KNF5 (space group No. 12) by DFT-HSE06 => computed least direct gap 4.42 eV